compound, symmetry, method, mean atomic volume [Å3/atom]
Mn2NCl, "P3m1, no. 156", PET-OMat-S (machine-learned potential), 13.7
Mo-Li compound MoLi7, "Fm-3m, no. 225", PET-OMat-S (machine-learned potential), 18.0